Simulation summary

| Compound | Case | Method | Remark | Result |
|---|---|---|---|---|
| F-43m ZnSe containing 3.4×10²⁰ cm⁻³ of Br_Se defects (1.56% of Se sites) | periodic array of neutral dopants, at the undoped r2SCAN lattice, no spin-orbit coupling | LAK on r2SCAN geometries | not checked against measurements | penetration of the Fermi level into the conduction band 0.789 eV |
| MgZnO2 in space group Pmc2₁ doped to 2.6×10²¹ cm⁻³ with In on the Mg sublattice (12.5% of sites) | ordered alloy, periodic array of neutral dopants, at the undoped r2SCAN lattice, no spin-orbit coupling | LAK on r2SCAN geometries | not checked against measurements; the Fermi level is uncertain | penetration of the Fermi level into the conduction band 1.389 eV |
| MgZnO2 in space group Pmc2₁ doped to 1.3×10²¹ cm⁻³ with Al on the Zn sublattice (6.25% of sites) | ordered alloy, periodic array of neutral dopants, at the undoped r2SCAN lattice, no spin-orbit coupling | HSE06 on r2SCAN geometries | not checked against measurements | penetration of the Fermi level into the conduction band 1.135 eV |
| wurtzite CdSe (P63mc) with I on 1.39% of the Se sites (2.4×10²⁰ cm⁻³) | periodic array of neutral dopants, at the undoped r2SCAN+rVV10 lattice, no spin-orbit coupling | LAK on r2SCAN geometries | not checked against measurements | penetration of the Fermi level into the conduction band 0.735 eV |
| InSb (F-43m) with Ge on 6.25% of the In sites (9.0×10²⁰ cm⁻³) | periodic array of neutral dopants, at the undoped r2SCAN+rVV10 lattice, no spin-orbit coupling | TASK on r2SCAN geometries | not checked against measurements; the sampled k-points may miss some valleys | EF relative to the CB edge (undoped host, equal number of excess electrons, jellium countercharge) 1.116 eV |
| aluminum-doped cubic ZnS (space group F-43m), 6.25% Zn-site substitution, 1.6×10²¹ cm⁻³ | periodic array of neutral dopants, at the undoped r2SCAN lattice, no spin-orbit coupling | LAK on r2SCAN geometries | not checked against measurements; the sampled k-points may miss some valleys | EF relative to the CB edge (undoped host, equal number of excess electrons, jellium countercharge) 1.075 eV |
| BP (F-43m) with 6.25% of the B atoms replaced by Sn (2.7×10²¹ cm⁻³) | periodic array of neutral dopants, at the undoped r2SCAN lattice, no spin-orbit coupling | LAK on r2SCAN geometries | not checked against measurements | EF relative to the CB edge (undoped host, equal number of excess electrons, jellium countercharge) 0.462 eV |
| P-4m2 InAlP2 doped with 6.8×10^20 cm^-3 Se on P sites (3.12% substitution) | ordered alloy, periodic array of neutral dopants, at the undoped r2SCAN lattice, no spin-orbit coupling | HSE06 on r2SCAN geometries | not checked against measurements; the sampled k-points may miss some valleys | penetration of the Fermi level into the conduction band 0.292 eV |